Simulation summary

| compound | space group | system | theory | remark | result |
|---|---|---|---|---|---|
| TiNbZn<sub>6</sub> | P4/mmm | - | PET-OMat-S (machine-learned potential) | - | formation energy -0.2 eV atom⁻¹ |
| Be5NbO6 | C2/m | - | HISS | - | volume per atom 8 Å^3/atom |
| WMoPt4 | P4/mmm | +2.4% uniaxial strain along [001], other dimensions held | optB88-vdW | - | D(E) averaged from about 0.2 eV below to about 0.2 eV above E<sub>F</sub> 0.721 states/eV per atom; E<sub>strained</sub> − E<sub>unstrained</sub> 10.67 meV per atom; σ (uniaxial, tension positive) 8.814 GPa |
| AlInSbBi | Pmm2 | - | vdW-DF2 | - | G<sub>Hill</sub> 16.02 GPa; isotropic Young's modulus in the Voigt–Reuss–Hill (VRH) scheme 40.73 GPa; polycrystalline Poisson's ratio ν (Hill average) 0.271; longitudinal acoustic velocity (polycrystalline average) 3.138 km/s; transverse elastic wave velocity in the polycrystal 1.759 km/s; Θ<sub>D</sub> (elastic) 173.5 K |
| LiBiH<sub>6</sub> | P312 | - | PET-MAD-S 1.6 (machine-learned potential) | - | second-order elastic constant C<sub>44</sub> 14.93 GPa; polycrystalline Poisson's ratio ν (Hill average) 0.253; longitudinal acoustic velocity (polycrystalline average) 2.911 km/s; transverse elastic wave velocity in the polycrystal 1.675 km/s; Θ<sub>D</sub> (elastic) 250.0 K |
| Sr2AgCu | R3m | - | DFT-LDA | doubtful: it includes the strain energy of another functional's geometry | formation energy -0.1 eV atom⁻¹ |
| Ca3In2Al | Cmmm | on the lattice of Ca3In2Sn | DFT (PBEsol) | - | D(E) averaged from about 0.2 eV below to about 0.2 eV above E<sub>F</sub> 0.455 states/eV per atom; directionally averaged bare plasma frequency 5.892 eV; mean ρ<sub>0</sub> × λ over crystal directions 12.65 10⁻¹⁶ Ω m² |
| Hf<sub>2</sub>NbAg | P4/mmm | - | PET-MAD-S 1.6 (machine-learned potential) | - | second-order elastic constant C<sub>44</sub> 70.66 GPa; polycrystalline Poisson's ratio ν (Hill average) 0.348 |